First-principles data

Formula  Space group  Functional  Result
LiMnO4·3H2O  P63mc  r²SCAN+rVV10  number of 3d electrons per manganese atom in filled states 4.7; occupied Mn 3d band center relative to the valence band maximum -4.13 eV; number of 2p electrons per oxygen atom in filled states 4.8; occupied O 2p band center relative to the valence band maximum -2.35 eV; number of 1s electrons per hydrogen atom in filled states 0.3; occupied H 1s band center relative to the valence band maximum -6.10 eV
RbPbYCl6  P-31c  r²SCAN+rVV10  number of 4p electrons per rubidium atom in filled states 6.0; occupied Rb 4p band center relative to the valence band maximum -8.61 eV; number of 6s electrons per lead atom in filled states 2.0; occupied Pb 6s band center relative to the valence band maximum -5.46 eV; number of 6p electrons per lead atom in filled states 1.2; number of 4d electrons per yttrium atom in filled states 1.6
Ba2CuGaS4  P21/m  DFT (r2SCAN)  number of 5p electrons per barium atom in filled states 6.0; occupied Ba 5p band center relative to the valence band maximum -12.63 eV; number of 3d electrons per copper atom in filled states 9.8; occupied Cu 3d band center relative to the valence band maximum -1.35 eV; number of 4s electrons per gallium atom in filled states 1.0; occupied Ga 4s band center relative to the valence band maximum -8.21 eV
LaMg4Ga2  P42/mnm  DFT (r2SCAN)  number of 5d electrons per lanthanum atom in filled states 2.4; DOS-weighted average of E − EF over occupied La 5d states -1.66 eV; number of 4f electrons per lanthanum atom in filled states 0.1; DOS-weighted average of E − EF over occupied La 4f states -1.19 eV; number of 4s electrons per gallium atom in filled states 1.5; DOS-weighted average of E − EF over occupied Ga 4s states -6.25 eV
LiTlCdTe2  C2/m  r²SCAN+rVV10  number of 6s electrons per thallium atom in filled states 1.9; occupied Tl 6s band center relative to the valence band maximum -4.76 eV; number of 6p electrons per thallium atom in filled states 1.1; number of 4d electrons per cadmium atom in filled states 10; occupied Cd 4d band center relative to the valence band maximum -8.42 eV; number of 5s electrons per tellurium atom in filled states 1.8
ScHfTi  Cmcm  DFT (r2SCAN)  number of 3d electrons per scandium atom in filled states 1.9; DOS-weighted average of E − EF over occupied Sc 3d states -0.98 eV; number of 5d electrons per hafnium atom in filled states 3.2; DOS-weighted average of E − EF over occupied Hf 5d states -1.38 eV; number of 3d electrons per titanium atom in filled states 2.8; DOS-weighted average of E − EF over occupied Ti 3d states -1.20 eV
CeSmN2  R-3m  DFT (r2SCAN)  number of 2p electrons per nitrogen atom in filled states 4.0; DOS-weighted average of E − EF over occupied N 2p states -2.83 eV
KInGe2O6  C2/c  DFT (r2SCAN)  number of 3p electrons per potassium atom in filled states 6.0; occupied K 3p band center relative to the valence band maximum -10.49 eV; number of 5s electrons per indium atom in filled states 0.5; occupied In 5s band center relative to the valence band maximum -4.97 eV; number of 5p electrons per indium atom in filled states 0.7; occupied In 5p band center relative to the valence band maximum -3.09 eV
Fr2AgCoF6  Immm  r²SCAN+U  number of 4d electrons per silver atom in filled states 9.9; occupied Ag 4d band center relative to the valence band maximum -0.96 eV; number of 3d electrons per cobalt atom in filled states 6.6; occupied Co 3d band center relative to the valence band maximum -5.25 eV; number of 2p electrons per fluorine atom in filled states 5.7; occupied F 2p band center relative to the valence band maximum -2.98 eV
La2NiPt3Si4  P-4m2  DFT (r2SCAN)  number of 5d electrons per lanthanum atom in filled states 2.3; DOS-weighted average of E − EF over occupied La 5d states -2.94 eV; number of 4f electrons per lanthanum atom in filled states 0.2; DOS-weighted average of E − EF over occupied La 4f states -2.27 eV; number of 3d electrons per nickel atom in filled states 8.9; DOS-weighted average of E − EF over occupied Ni 3d states -1.89 eV
K3Ag2MnBr9  P-3m1  r²SCAN+U+rVV10  number of 3p electrons per potassium atom in filled states 6.0; DOS-weighted average of E − EF over occupied K 3p states -13.15 eV; number of 4d electrons per silver atom in filled states 9.6; DOS-weighted average of E − EF over occupied Ag 4d states -3.68 eV; number of 3d electrons per manganese atom in filled states 5.2; DOS-weighted average of E − EF over occupied Mn 3d states -3.91 eV
Na3Bi(AsO4)(BO3)  P21/m  DFT (r2SCAN)  number of 4s electrons per arsenic atom in filled states 0.5; occupied As 4s band center relative to the valence band maximum -8.59 eV; number of 4p electrons per arsenic atom in filled states 1.2; occupied As 4p band center relative to the valence band maximum -5.01 eV; number of 2p electrons per oxygen atom in filled states 5.0; occupied O 2p band center relative to the valence band maximum -2.60 eV
Y2NiCu3Al4  P-4m2  DFT (r2SCAN)  number of 3p electrons per aluminum atom in filled states 2.5; DOS-weighted average of E − EF over occupied Al 3p states -2.77 eV
Sr2CaP2  Cmc21  r²SCAN+rVV10  number of 3p electrons per phosphorus atom in filled states 5.0; occupied P 3p band center relative to the valence band maximum -0.96 eV
ScRh2Sb  I4/mmm  DFT (r2SCAN)  number of 5p electrons per antimony atom in filled states 3.4; DOS-weighted average of E − EF over occupied Sb 5p states -4.82 eV
MnSnVF6  P-31c  r²SCAN+U  number of 3d electrons per manganese atom in filled states 5.1; occupied Mn 3d band center relative to the valence band maximum -3.78 eV; number of 5s electrons per tin atom in filled states 1.9; occupied Sn 5s band center relative to the valence band maximum -5.38 eV; number of 5p electrons per tin atom in filled states 0.6; occupied Sn 5p band center relative to the valence band maximum -7.07 eV
KTlNbCl6  P-31c  r²SCAN+rVV10  number of 3p electrons per chlorine atom in filled states 5.4; occupied Cl 3p band center relative to the valence band maximum -3.90 eV
magnesium telluride  Cmcm  r²SCAN+rVV10  number of 5s electrons per tellurium atom in filled states 1.9; occupied Te 5s band center relative to the valence band maximum -10.15 eV; number of 5p electrons per tellurium atom in filled states 5.2; occupied Te 5p band center relative to the valence band maximum -1.62 eV
Zr2TiNbO  P4/mmm  DFT (r2SCAN)  number of 4d electrons per zirconium atom in filled states 3.0; DOS-weighted average of E − EF over occupied Zr 4d states -1.75 eV; number of 3d electrons per titanium atom in filled states 2.7; DOS-weighted average of E − EF over occupied Ti 3d states -1.78 eV; number of 4d electrons per niobium atom in filled states 4.3; DOS-weighted average of E − EF over occupied Nb 4d states -1.40 eV
CaMnF4  C2/c  r²SCAN+U  number of 3d electrons per manganese atom in filled states 5.1; occupied Mn 3d band center relative to the valence band maximum -1.71 eV; number of 2p electrons per fluorine atom in filled states 5.8; occupied F 2p band center relative to the valence band maximum -4.02 eV
BaTcBr6  C2/m  r²SCAN+rVV10  number of 5p electrons per barium atom in filled states 6.0; occupied Ba 5p band center relative to the valence band maximum -12.63 eV; number of 4d electrons per technetium atom in filled states 5.3; occupied Tc 4d band center relative to the valence band maximum -2.98 eV; number of 4p electrons per bromine atom in filled states 5.4; occupied Br 4p band center relative to the valence band maximum -2.14 eV
CsAg2TiCl8  P-1  r²SCAN+rVV10  number of 5p electrons per cesium atom in filled states 6.0; occupied Cs 5p band center relative to the valence band maximum -6.91 eV; number of 4d electrons per silver atom in filled states 9.7; occupied Ag 4d band center relative to the valence band maximum -2.84 eV; number of 3d electrons per titanium atom in filled states 2.4; number of 3p electrons per chlorine atom in filled states 5.5
C49H26  P1  r²SCAN+rVV10  number of 2p electrons per carbon atom in filled states 3.1; occupied C 2p band center relative to the valence band maximum -5.85 eV; number of 1s electrons per hydrogen atom in filled states 0.7; occupied H 1s band center relative to the valence band maximum -6.35 eV
Rb2KRuOF5  I4mm  DFT (r2SCAN)  number of 2p electrons per oxygen atom in filled states 4.8; occupied O 2p band center relative to the valence band maximum -3.32 eV; number of 2p electrons per fluorine atom in filled states 5.7; occupied F 2p band center relative to the valence band maximum -4.83 eV